Formula & Symmetry & Functional & Result \\
\hline
trigonal CsKSeS & P3m1, no. 156 & r2SCAN+rVV10 & electron effective mass for density of states calculations 0.57 m_0; effective DOS N$_c$ (T = 300 K) 1.1e+19 cm^-3; energy separation to the next conduction band 2.27 eV; effective mass of a hole (m*$_h$) 3.5 m_0; DOS effective mass m*$_{DOS}$ (holes) 11 m_0; valence band effective density of states N$_v$ at 300 K 9.6e+20 cm^-3 \\
triclinic Ba$_6$Nb$_5$S$_{17}$ & P1, no. 1 & r2SCAN+rVV10 & mean Bader atomic volume of barium 26.5 Å^3; mean Bader atomic volume of niobium 12.4 Å^3; mean Bader atomic volume of sulfur 27.3 Å^3 \\
C4H6O4Zn & P21/c & r2SCAN+rVV10 & effective mass of electrons 4.30 m_0 \\
Zr6MoTe2 & P-62m & DFT (r2SCAN) & imaginary part of the dielectric constant due to interband transitions at 0.5 eV 63; imaginary part of the dielectric constant due to interband transitions at 0.75 eV 52; imaginary part of the dielectric constant due to interband transitions at 1 eV 49; imaginary part of the dielectric constant due to interband transitions at 1.25 eV 35; imaginary part of the dielectric constant due to interband transitions at 1.5 eV 28; imaginary part of the dielectric constant due to interband transitions at 2 eV 23 \\
monoclinic Na$_2$Cd$_2$IrO$_6$ & C2/m, no. 12 & DFT (r2SCAN) & computed E$_g$ 0.6 eV \\
rhombohedral Sc$_2$Rh$_4$ZnSn & R-3m, no. 166 & DFT (r2SCAN) & DOS at E$_F$ with SOC 0.15 per eV per atom \\
monoclinic Mg$_2$CuGa$_2$ & C2/m, no. 12 & DFT (r2SCAN) & volume-specific absorption cross-section σ$_{abs}$/V of a small sphere in H₂O (400–700 nm) 11 μm²/μm³; volume-specific absorption cross-section σ$_{abs}$/V of a small sphere in H₂O (700–1350 nm) 4.1 μm²/μm³ \\
TaSe5 & Cmcm & r2SCAN+rVV10 & imaginary part of the dielectric constant due to interband transitions at 0.5 eV 44; imaginary part of the dielectric constant due to interband transitions at 0.75 eV 32; imaginary part of the dielectric constant due to interband transitions at 1 eV 15; imaginary part of the dielectric constant due to interband transitions at 1.25 eV 11; imaginary part of the dielectric constant due to interband transitions at 1.5 eV 9.2; imaginary part of the dielectric constant due to interband transitions at 2 eV 6.2 \\
Na3Mn2PuO6 & C2/m & r2SCAN+U & magnitude of the Mn spin magnetic moment with spin-orbit coupling 4.26 μ_B; magnitude of the Pu spin magnetic moment with spin-orbit coupling 2.55 μ_B \\
rhombohedral KTbS$_2$ & R-3m, no. 166 & r2SCAN+rVV10 & incompressibility 50 GPa \\
tetragonal LaAgTe$_2$ & P-42$_1$m, no. 113 & hybrid DFT (HSE06) & computed E$_g$ 1.6 eV \\
Li7Fe5O12 & C2 & r2SCAN+U & formation energy relative to the convex hull 16 meV/atom; mass density 4.15 g/cm³ \\
trigonal BaMg$_2$CoH$_8$ & P-3m1, no. 164 & DFT (r2SCAN) & Co–H nearest-neighbor distance 1.55 Å; Mg–H nearest-neighbor distance 1.88 Å; Ba–H nearest-neighbor distance 2.71 Å \\
orthorhombic K$_4$Mg$_2$SnGe & Amm2, no. 38 & DFT (r2SCAN) & germanium 4s occupation number per atom 1.8; centre of gravity of the occupied Ge 4s states with respect to the top of the valence band -7.42 eV; germanium 4p occupation number per atom 4.1; centre of gravity of the occupied Ge 4p states with respect to the top of the valence band -0.87 eV \\
rhombohedral Fr$_3$Cu$_3$Sb$_2$ & R-3m, no. 166 & r2SCAN+rVV10 & Cu–Sb nearest-neighbor distance 2.50 Å; Fr–Cu nearest-neighbor distance 3.84 Å \\
cubic CsPaS$_3$ & Pm-3m, no. 221 & r2SCAN+rVV10 & mean atomic volume 29 A^3/atom \\
tetragonal RbTaN$_2$ & I-42d, no. 122 & r2SCAN + spin-orbit coupling & SOC-induced valence-band spin splitting 0.00 meV; spin splitting of the conduction band 3 meV \\
orthorhombic Y$_3$Ni$_4$Sn$_4$ & Immm, no. 71 & DFT (r2SCAN) & worst-axis resistivity scaling figure of merit ρ$_0$ × λ 31.6 ×10⁻¹⁶ Ω m² \\
tetragonal YRhIn$_5$ & P4/mmm, no. 123 & DFT (r2SCAN) & imaginary part of the dielectric constant due to interband transitions at 3 eV 13; imaginary part of the dielectric constant due to interband transitions at 5 eV 6.7 \\
rhombohedral BiMgMn$_2$O$_6$ & R3, no. 146 & r2SCAN+U & d ln M/d ln V 0.52; bulk modulus of elasticity 157 GPa \\
trigonal CaFePoO$_6$ & P-31c, no. 163 & r2SCAN+U & formation energy relative to the convex hull 100 meV/atom; mass density 5.53 g/cm³; heat of formation with spin-orbit effects included -1.481 eV/atom \\
monoclinic Hf$_2$Ti$_4$Al$_3$C$_3$ & C2/c, no. 15 & DFT (r2SCAN) & stiffness coefficient c$_{44}$ 93.2 GPa; stiffness coefficient c$_{55}$ 93.7 GPa; stiffness coefficient c$_{66}$ 128 GPa; stiffness coefficient c$_{15}$ 0.5 GPa; stiffness coefficient c$_{25}$ -0.3 GPa; stiffness coefficient c$_{35}$ -0.1 GPa \\
monoclinic TlV$_4$O$_8$ & Cm, no. 8 & r2SCAN+U & net spin moment with SOC 5.00 μB per formula unit \\
La2Zn2SbAsO2 & P4mm & r2SCAN shifted to the HSE06 gap & refractive index perpendicular to the c axis at 589 nm 3.66; refractive index along the c axis at 589 nm 3.31 \\